Calculations on K4Na2Li2Te3Se (space group Fmm2, no. 42) with optB88-vdW yield an energy of mixing ΔE_mix (reference states: K2NaLiTe2 and K2NaLiSe2, both in space group P-4m2) of 7.557 meV/atom.